r2SCAN gives Mg solute atom at the Σ3 (112) symmetric tilt grain boundary about [1-10] in fcc Al (replacing aluminum 1.1 Å from the grain-boundary plane, one solute atom for every 0.78 nm²) (remark: this method missed its lab check) a solute binding energy relative to a substitutional site in bulk Al, negative if bound of -0.21 eV.